Simulation summary

Fm-3m Au(111) on I4/mmm Sm2O2Te(103) / r2SCAN+rVV10 / shortest distance across the interface 2.37 Å / interface dipole barrier 1.43 eV
Pnnm CrB4(101) on P63mc InN(10-10) / r2SCAN+rVV10 / shortest distance across the interface 1.53 Å / interface dipole barrier 0.90 eV
tetragonal Ta2B(001) on top of tetragonal LaOF(001) / r2SCAN+rVV10 / shortest distance across the interface 2.09 Å / interface dipole barrier 1.12 eV
CsCl-type NdCd(100) on top of spinel ZnRh2O4(100) / r2SCAN+rVV10 / shortest distance across the interface 2.23 Å / interface dipole barrier -1.90 eV
monoclinic Ta2Se3(10-1) on top of rhombohedral InSe(0001) / r2SCAN+rVV10 / shortest distance across the interface 3.39 Å / interface dipole barrier 0.05 eV
bcc W(100) on top of monoclinic B4C(010) / r2SCAN+rVV10 / shortest distance across the interface 2.12 Å / interface dipole barrier -0.14 eV
cubic ZrN(100) on top of orthorhombic AlGaN2(010) [wurtzite (10-10)] / r2SCAN+rVV10 / shortest distance across the interface 2.23 Å / interface dipole barrier -2.11 eV
MoSi2-type TaNi2(112) on top of tetragonal HgCdTe2(001) [zincblende (100)] / r2SCAN+rVV10 / shortest distance across the interface 2.55 Å / interface dipole barrier -0.31 eV